Simulation summary

At the PBEsol level, La₂Ir₂Ni (space group C2/m) shows a N(E) within ~0.4 eV of E_F of 0.666 states/eV per atom.
According to HSE06, Mg₂NiAl₃ (space group P6₃/mmc) has a N(E) within ~0.4 eV of E_F of 0.264 states/eV per atom.